1. a-Ta₂O₅ with a surface OH coverage of 4.7 per nm², reaction OH* + EtOH → OEt* + H2O (EtOH = ethanol), simulation cell cross-section 1.27 nm²: r²SCAN+rVV10 (remark: one patch of a glass that a learned potential made; the slab has a lower form) QTAIM charge of the reacting Ta atom at the transition state 3.04 e, QTAIM charge of the reacting H atom at the transition state 0.64 e
2. clean Ru(0001), reaction Ta(NtBu)(NMe2)3 → Ta(NtBu)(NMe2)2* + NMe2* (Ta(NtBu)(NMe2)3 = (tert-butylimido)tris(dimethylamido)tantalum) at a full inhibitor layer of (dimethylamino)trimethylsilane (bound by SiMe3(NMe2) → SiC5H14N* + ½ H2; 1.9 per nm²), less one molecule per cell,, simulation cell cross-section 1.57 nm²: r²SCAN+rVV10 (remark: an unconfirmed saddle) QTAIM charge of the reacting Ta atom at the transition state 2.31 e, QTAIM charge of the reacting N atom at the transition state -1.15 e